formula, space group, system, theory, work function [eV]
MgPdAuZn, -, "(110) thin film, ~13 Å thick, outermost Au replaced by Pt", DFT-r2SCAN, 4.3
SrMgAu, Pnma, "(010) surface, 8.9 Å film", BEEF-vdW, 3.2
BaRh2In, P63/mmc, "(10-10) surface, 8.0 Å film", optB88-vdW, 2.7
(100) ZrMn2B2 surface, "I4/mmm, tetragonal", 11.8 Å thin film, DFT-r2SCAN, 4.1
(100) BaMn2Ge2 surface, "I4/mmm, tetragonal", 4.0 Å thin film, SOGGA, 3.2
(11-20) Ag3Te surface, "P63/mmc, hexagonal", 9.2 Å thin film, r²SCAN+SOC, 4.7
(001) SrZn surface, "Pnma, orthorhombic", 15.5 Å thin film, DFT-r2SCAN, 2.7
(001) Mg2IrZn2 surface, "C2/c, monoclinic", 13.2 Å thin film, rMS-RPBEl, 3.6
(110) ScPtPdIn surface, "F-43m, cubic", 9.2 Å thin film, HISS+SOC, 4.2
Sr3MgIn2, P4/mmm, "(110) surface, 11.5 Å film", DFT-PBEsol, 2.9
SrCa2Mg2Ga2, R-3m, "(11-20) surface, 4.8 Å film", DFT-HSE06, 2.9
Y3Bi2S, P-3m1, "(10-10) surface, 14.6 Å film", DFT-PBEsol, 3.4